[MS2] rhombohedral RuCoAl₄ (R-3m): calculated band gap E_g = 0.00 eV
[GGA-PBE] orthorhombic ZrSi₃O₈ (1 0 0) surface (Cmmm), thickness t = 9.1 Å: calculated band gap E_g = 1.98 eV